DFT results

Within r²SCAN+U, Mn₅O₆Sr (C2, #5) is found to have a density of 4.45 g/cm³ and an energy above competing phases of 52 meV/atom.

Within r²SCAN+rVV10, AgAl2Cl7 (C2) is found to have a density of 2.63 g/cm³, an energy above competing phases of 33 meV/atom and a cohesive energy of 3.57 eV/atom.

NiSb2 (Pnnm) was studied in r²SCAN+rVV10, where its density equals 8.02 g/cm³, its energy above competing phases equals -26 meV/atom, its cohesive energy equals 3.71 eV/atom and its states at Fermi level equals 0.44 per eV per atom. In experiments on it, the density is 7.984 g/cm³ (marcasite, 298 K).

BLuPt₂ (P6₂22, #180) was studied in r²SCAN, where its density equals 15.17 g/cm³, its energy above competing phases equals -81 meV/atom, its cohesive energy equals 6.55 eV/atom and its states at Fermi level equals 0.19 per eV per atom.